DFT results

one-shot HSE06 on r2SCAN+rVV10 orbitals and geometries gives a free-standing (011) film of 8 cation layers cut from polar orthorhombic (Pca21) HfO2 (polar axis c, 1×2 cell, with 1 × (OH⁻ added on the positive face and H⁺ added on the negative face) per 74 Å² cell) (remark: this method missed its lab check; sensitive to the arrangement of H; the k-mesh can miss a band edge) a depth of the bulk valence band maximum below the vacuum level of the positive polar face of 7.18 eV and a depth of the bulk valence band maximum below the vacuum level of the negative polar face of 7.70 eV.

HSE06 on r2SCAN+rVV10 geometries gives a free-standing (110) film of 6 cation layers cut from tetragonal (P42/nmc) Hf0.5Zr0.5O2 (indexed on a 3.6 × 3.6 × 5.2 Å cell, Hf and Zr in alternate planes, with 2 × (O added as a peroxide) on each face per 26 Å² cell) (remark: this method missed its lab check; it may have no barrier to the lower form; only metastable; the k-mesh can miss a band edge) an IE from the bulk valence band edge (two-face mean) of 10.46 eV.

one-shot HSE06 on r2SCAN+rVV10 orbitals and geometries gives a free-standing ZrO₂ slab (parent phase: monoclinic P21/c, orientation: (1̄01), cation layers: 8) (with 1 adsorbed H₂O per face in a 35 Å² surface unit cell) (remark: this method missed its lab check; sensitive to the arrangement of H; the k-mesh can miss a band edge) an IE from the bulk valence band edge (two-face mean) of 7.72 eV.